Calculated properties

HSE06 gives the complex formed by antisite Zn on the Ga sublattice and Si substituting for Ga in monoclinic InGaZnO4 (P2/m) (Ga and Zn ordered in rows, charge +1, spin 1/2, about C1 symmetry, nucleus: In with 6 O at 2.16 to 2.23 Å, 4.63 Å from the atom with the most spin) (remark: the isotropic part lacks core polarization) an A_iso(¹¹⁵In) of -16.7 MHz and a ¹¹⁵In dipolar hyperfine coupling T (A∥ = A_iso + 2T) of 0.42 MHz.
HSE06 predicts that N substituting for O in bixbyite In2O3 (Ia-3) (charge +3, spin 1, about C1 symmetry, nucleus: In with 5 O at 2.09 to 2.19 Å, 3.43 Å from the atom with the most spin) (remark: the isotropic part lacks core polarization) has an A_iso(¹¹⁵In) of -7.04 MHz and a ¹¹⁵In dipolar hyperfine coupling T (A∥ = A_iso + 2T) of 2.12 MHz.